DFT results

| Compound | Symmetry | Case | Theory | Remark | E_vac − E_CBM [eV] |
|---|---|---|---|---|---|
| InScS3 | Cmc2_1 | freestanding sheet, layer count 1 | TM | - | 4.39 |
| ZrICl | C2/m | sheet, 2 layers | revTPSS | - | 3.46 |
| RbSbF3Br (010) | P-1 | 13.6 Å thick film | DFT-HSE06 | - | 1.67 |
| CaPb2Br6 | - | neutral Pb vacancy in a sheet, 27-atom cell | DFT-PBEsol | - | 6.49 |
| Cd5S3SeTe (010) | Imm2 | 6.4 Å thick film | DFT-r2SCAN | - | 3.99 |
| Pb4Cd2S3Se3 | C2/m | (010) surface, 18.5 Å film | DFT-HSE06 | - | 3.62 |
| stannite HgCu2SiTe4 (100) | I-42m | 15.2 Å thick film | HSE12 | - | 4.62 |
| InCdTlBr6 (11-20) | P312 | 3.5 Å thick film | HISS | - | 3.07 |
| SrSiO3 | Pna21 | (010) surface, 16.9 Å film | DFT (LDA) | - | 1.43 |
| CdMg2N2 (110) | I4/mmm | 6.6 Å thick film | r2SCAN+rVV10 | - | 3.57 |
| WZnN2 (11-20) | P6_3/mmc | 7.2 Å thick film | r2SCAN+SOC | - | 3.62 |
| Si5CGe4 | Cm | (010) surface, 3.7 Å film | DFT-PBEsol | - | 4.35 |
| Cd2SnGeAs4 | I-42m | (100) surface, 8.8 Å film | DFT-r2SCAN | - | 4.87 |
| Cs2ScAgF6 | Fm-3m | (110) surface, 6.3 Å film | DFT-PBEsol | - | 3.18 |
| LiNaTe (100) | P4/nmm | 13.4 Å thick film | DFT-HSE06 | - | 2.28 |
| MgAg2GeS4 | I-4 | (100) surface, 5.6 Å film | vdW-DF3-opt2 | - | 4.26 |
| CdSiPAs | Cc | (010) surface, 8.1 Å film | r2SCAN+D3(BJ) | - | 4.32 |
| CaCl2 | - | (101) film, about 14 Å thick | HISS | - | 1.67 |
| CuBaSF (100) | P4/nmm | 8.1 Å thick film | r2SCAN+D4+SOC | - | 1.64 |
| Pb3S2Se | Immm | (100) surface, 8.4 Å film | DFT-r2SCAN | - | 3.21 |
| Au2Cs3Br (110) | P4/mmm | 8.9 Å thick film | DFT-HSE06 | - | 1.82 |
| ZnHgSe2 (110) | I-42d | 6.3 Å thick film | N12-SX | - | 3.80 |
| TiSiO4 (100) | P-42_1m | 8.7 Å thick film | TM | - | 5.38 |
| CdClI | P2_1/m | freestanding sheet, 3 layers thick | r2SCAN+D3(BJ) | - | 3.53 |
| AsP5 | - | sheet | HSEsol | doubtful | 3.89 |
| SnSr2S3 (001) | C2/c | 11.9 Å thick film | r2SCAN+rVV10 | - | 1.50 |
| MoRh2O6 (001) | P4_2/mnm | 4.5 Å thick film | HISS | doubtful | 4.04 |
| CoAgRb2Cl6 (10-10) | P-3m1 | 17.8 Å thick film | WC | - | 3.85 |
| Cd2Mg2STe3 (010) | Cm | 8.9 Å thick film | DFT-HSE06 | - | 3.41 |
| AlCd2AgS4 (100) | I-42m | 14.3 Å thick film | HSE03 | - | 4.89 |
| Cd2PbSeTe2 (010) | Cm | 9.0 Å thick film | DFT-PBEsol | - | 3.59 |
| GaIn3As4 (11-20) | P3m1 | 6.3 Å thick film | r2SCAN+D4 | - | 4.21 |